Compound  System  Functional  Remark  Initial-state ΔBE(Zn 1s) vs. the Zn mean in the defect-free film [eV]  Initial-state chemical shift of the Zn 1s XPS binding energy from the same atom's defect-free value [eV]
low-density a-InGaZnO4 (ρ = 4.75 g/cm³)  Zn atom (bonded to 4 O; 3.84 Å from the defect) at an O vacancy holding two H (charge +2; as one H on metal and a hydroxyl; the missing O was bonded to 2 In and 1 Ga; nearest metals Ga at 1.7 Å, In at 2.0 Å, In at 2.4 Å, Ga at 3.3 Å and Zn at 3.8 Å)  r²SCAN  not checked against measurements; a learned potential made the glass; without the cell's charged background, about 0.2 eV higher per unit of positive charge; with the core hole its sign may differ  0.65  0.24
non-crystalline In–Ga–Zn oxide with [In]:[Ga]:[Zn] = 2:1:2  Zn atom (bonded to 6 O; 3.99 Å from the defect) at interstitial H (charge -1; as H on metal; nearest metals In at 1.8 Å, Zn at 1.8 Å, In at 3.0 Å, Zn at 3.1 Å and Zn at 3.2 Å)  r²SCAN  not checked against measurements; a learned potential made the glass; usually not the lowest form at this charge; without the cell's charged background, about 0.2 eV higher per unit of positive charge; with the core hole its sign may differ  -0.25  0.04
amorphous In-Ga-Zn oxide (In:Ga:Zn = 5:1:6)  Zn atom (bonded to 4 O; 2.51 Å from the defect) at interstitial H (charge +1; as a hydroxyl; nearest metals Zn at 2.5 Å, In at 2.6 Å, In at 2.7 Å, In at 3.1 Å and Ga at 3.2 Å)  r²SCAN  not checked against measurements; a learned potential made the glass; without the cell's charged background, about 0.2 eV higher per unit of positive charge; with the core hole its sign may differ  0.00  0.18
non-crystalline In–Ga–Zn oxide with [In]:[Ga]:[Zn] = 2:1:1  Zn atom (bonded to 4 O; 3.64 Å from the defect) at an O vacancy (charge +2; the missing O was bonded to 3 In and 1 Zn; nearest metals Zn at 2.1 Å, In at 2.2 Å, In at 2.8 Å, In at 2.9 Å and Ga at 3.1 Å)  r²SCAN  not checked against measurements; a learned potential made the glass; includes a lasting rearrangement of the glass; without the cell's charged background, about 0.2 eV higher per unit of positive charge; with the core hole its sign may differ  -0.06  -0.07
a-GaZnO (Ga:Zn = 1:5)  Zn atom (bonded to 4 O; 3.96 Å from the defect) at interstitial H (charge +1; as a hydroxyl; nearest metals Zn at 2.4 Å, Zn at 2.5 Å, Zn at 2.5 Å, Zn at 2.6 Å and Zn at 2.6 Å)  r²SCAN  not checked against measurements; a learned potential made the glass; without the cell's charged background, about 0.2 eV higher per unit of positive charge; with the core hole its sign may differ  -0.18  0.07
non-crystalline In–Ga–Zn oxide with [In]:[Ga]:[Zn] = 1:3:6  Zn atom (bonded to 4 O; 3.88 Å from the defect) at interstitial H (charge -1; as H on metal; nearest metals Zn at 1.6 Å, Zn at 1.6 Å, In at 2.7 Å, Zn at 3.1 Å and Zn at 3.2 Å)  r²SCAN  not checked against measurements; a learned potential made the glass; usually not the lowest form at this charge; includes a lasting rearrangement of the glass; without the cell's charged background, about 0.2 eV higher per unit of positive charge; with the core hole its sign may differ  -0.09  0.08
amorphous In-Ga-Zn oxide (In:Ga:Zn = 2:3:1)  Zn atom (bonded to 4 O; to 5 O without the defect; 3.86 Å from the defect) at interstitial H (charge -1; as H on metal; nearest metals Ga at 1.5 Å, Ga at 1.9 Å, Ga at 3.1 Å, Ga at 3.6 Å and In at 3.8 Å)  r²SCAN  not checked against measurements; a learned potential made the glass; usually not the lowest form at this charge; includes a lasting rearrangement of the glass; without the cell's charged background, about 0.2 eV higher per unit of positive charge; with the core hole its sign may differ  0.03  0.10
non-crystalline In–Ga–Zn oxide with [In]:[Ga]:[Zn] = 3:1:2  Zn atom (bonded to 4 O; 3.86 Å from the defect) at an O vacancy holding one H (charge +1; as H on metal; the missing O was bonded to 4 In; nearest metals In at 2.0 Å, In at 2.3 Å, In at 2.4 Å, In at 2.4 Å and In at 3.4 Å)  r²SCAN  not checked against measurements; a learned potential made the glass; the structure isn't a minimum in HSE06; includes a lasting rearrangement of the glass; without the cell's charged background, about 0.2 eV higher per unit of positive charge; with the core hole its sign may differ  0.33  0.07
a-GaZnO (Ga:Zn = 1:1)  Zn atom (bonded to 5 O; 3.25 Å from the defect) at an O vacancy holding one H (charge -1; as H on metal; the missing O was bonded to 2 Ga and 2 Zn; nearest metals Zn at 1.9 Å, Ga at 2.1 Å, Ga at 2.1 Å, Zn at 2.2 Å and Zn at 3.2 Å)  r²SCAN  not checked against measurements; a learned potential made the glass; metals trap two of the electrons, and in HSE06 such forms are almost never as stable as charge +1; without the cell's charged background, about 0.2 eV higher per unit of positive charge; with the core hole its sign may differ  -0.01  0.33
non-crystalline In–Ga–Zn oxide with [In]:[Ga]:[Zn] = 5:1:3  Zn atom (bonded to 5 O; 3.98 Å from the defect) at an O vacancy holding two H (charge +2; as one H on metal and a hydroxyl; the missing O was bonded to 3 In and 1 Zn; nearest metals In at 2.0 Å, In at 2.5 Å, In at 2.6 Å, Zn at 2.6 Å and In at 3.6 Å)  r²SCAN  not checked against measurements; a learned potential made the glass; without the cell's charged background, about 0.2 eV higher per unit of positive charge; with the core hole its sign may differ  0.13  0.15
amorphous In-Zn oxide (In:Zn = 1:3)  Zn atom (bonded to 4 O; 3.82 Å from the defect) at interstitial H (charge -1; as H on metal; nearest metals Zn at 1.7 Å, In at 1.9 Å, Zn at 2.6 Å, Zn at 2.8 Å and Zn at 3.2 Å)  r²SCAN  not checked against measurements; a learned potential made the glass; usually not the lowest form at this charge; without the cell's charged background, about 0.2 eV higher per unit of positive charge; with the core hole its sign may differ  -0.28  0.01
non-crystalline In–Ga–Zn oxide with [In]:[Ga]:[Zn] = 4:2:3  Zn atom (bonded to 4 O; 2.71 Å from the defect) at an O vacancy holding one H (charge +1; as H on metal; the missing O was bonded to 2 In and 2 Ga; nearest metals Ga at 1.8 Å, Ga at 2.1 Å, In at 2.5 Å, In at 2.5 Å and Zn at 3.2 Å)  r²SCAN  not checked against measurements; a learned potential made the glass; without the cell's charged background, about 0.2 eV higher per unit of positive charge; with the core hole its sign may differ  0.33  -0.02
a-GaZnO (Ga:Zn = 2:1)  Zn atom (bonded to 4 O; 2.50 Å from the defect) at interstitial H (charge +1; as a hydroxyl; nearest metals Ga at 2.4 Å, Zn at 2.5 Å, Zn at 2.5 Å, Ga at 2.7 Å and Ga at 2.8 Å)  r²SCAN  not checked against measurements; a learned potential made the glass; without the cell's charged background, about 0.2 eV higher per unit of positive charge; with the core hole its sign may differ  0.28  0.53
amorphous In-Ga-Zn oxide (In:Ga:Zn = 2:2:1)  Zn atom (bonded to 4 O; 3.56 Å from the defect) at interstitial H (charge +1; as a hydroxyl; nearest metals Ga at 2.4 Å, In at 2.6 Å, In at 2.7 Å, In at 3.0 Å and Ga at 3.3 Å)  r²SCAN  not checked against measurements; a learned potential made the glass; includes a lasting rearrangement of the glass; without the cell's charged background, about 0.2 eV higher per unit of positive charge; with the core hole its sign may differ  -0.17  -0.04
amorphous In-Ga-Zn oxide (In:Ga:Zn = 1:3:2)  Zn atom (bonded to 4 O; 3.28 Å from the defect) at an O vacancy holding one H (charge +1; as H on metal; the missing O was bonded to 2 Ga and 1 Zn; nearest metals Ga at 1.7 Å, Zn at 1.9 Å, Ga at 2.1 Å, Ga at 2.9 Å and In at 3.5 Å)  r²SCAN  not checked against measurements; a learned potential made the glass; without the cell's charged background, about 0.2 eV higher per unit of positive charge; with the core hole its sign may differ  0.20  -0.14
a-InZnO (In:Zn = 1:1)  Zn atom (bonded to 4 O; 3.26 Å from the defect) at an O vacancy holding one H (charge +1; as H on metal; the missing O was bonded to 3 In and 1 Zn; nearest metals In at 2.0 Å, In at 2.3 Å, In at 2.5 Å, Zn at 2.6 Å and Zn at 2.6 Å)  r²SCAN  not checked against measurements; a learned potential made the glass; without the cell's charged background, about 0.2 eV higher per unit of positive charge; with the core hole its sign may differ  0.02  0.07
non-crystalline In–Ga–Zn oxide with [In]:[Ga]:[Zn] = 4:1:1  Zn atom (bonded to 5 O; 2.69 Å from the defect) at an O vacancy (charge 0; the missing O was bonded to 3 In and 1 Zn; nearest metals In at 1.9 Å, In at 2.0 Å, In at 2.4 Å, Zn at 2.7 Å and Ga at 3.6 Å)  r²SCAN  not checked against measurements; a learned potential made the glass; it may ionize in a larger cell; with the core hole its sign may differ  -0.21  0.19
a-InZnO (In:Zn = 1:2)  Zn atom (bonded to 4 O; 2.58 Å from the defect) at interstitial H (charge +1; as a hydroxyl; nearest metals Zn at 2.4 Å, Zn at 2.6 Å, Zn at 2.6 Å, In at 2.7 Å and In at 2.8 Å)  r²SCAN  not checked against measurements; a learned potential made the glass; without the cell's charged background, about 0.2 eV higher per unit of positive charge; with the core hole its sign may differ  0.55  0.08
non-crystalline In–Ga–Zn oxide with [In]:[Ga]:[Zn] = 2:1:3  Zn atom (bonded to 4 O; to 3 O without the defect; 3.04 Å from the defect) at an O vacancy (charge 0; the missing O was bonded to 2 In, 1 Ga and 1 Zn; nearest metals In at 1.9 Å, In at 2.2 Å, Ga at 2.4 Å, Zn at 3.0 Å and Zn at 3.4 Å)  r²SCAN  not checked against measurements; a learned potential made the glass; includes a lasting rearrangement of the glass; with the core hole its sign may differ  0.59  -0.34
non-crystalline In–Ga–Zn oxide with [In]:[Ga]:[Zn] = 1:2:1  Zn atom (bonded to 4 O; 3.28 Å from the defect) at an O vacancy holding one H (charge -1; as H on metal; the missing O was bonded to 2 In and 1 Ga; nearest metals Ga at 1.6 Å, In at 1.9 Å, In at 2.3 Å, In at 3.2 Å and Zn at 3.3 Å)  r²SCAN  not checked against measurements; a learned potential made the glass; metals trap two of the electrons, and in HSE06 such forms are almost never as stable as charge +1; without the cell's charged background, about 0.2 eV higher per unit of positive charge; with the core hole its sign may differ  -0.29  -0.07